| formula | symmetry | method | remark | result |
|---|---|---|---|---|
| rhombohedral As$_2$S$_5$Si | R-3m | r²SCAN+rVV10 | - | formation energy -0.24 eV per atom |
| CuMgV2O6 | P2/c, no. 13 | r²SCAN+U | the magnetic order is undecided | net magnetic moment 0.10 μB per atom |
| tetragonal CuNiSi$_2$ | I-4m2 | r²SCAN | - | formation energy -0.26 eV per atom |
| tetragonal BaSe$_4$SnZn | P4/nbm | r²SCAN | - | volume 30.3 Å³ per atom |